Calculated properties

Calculations on a surface Pd atom (bonded to 9 Pd, and to C and Mo of the adsorbate; level with the adsorbate-free surface's top heavy atom; one of 2 alike) beside reacted Mo(CO)6 (split into C5MoO5 (on Pd) and CO (on Pd)) on pristine Pd(111) (0.95 nm⁻² coverage) with RPBE ΔSCF on r2SCAN+rVV10 geometries (remark: its lab check passed, but had no case like this; other products may be lower) yield a core-level Pd 3d5/2 binding energy (from the Fermi level, calibrated to one measured line) of 335.57 eV and a core-level Pd 3d5/2 binding-energy shift (relative to the substrate's own line) of 0.48 eV.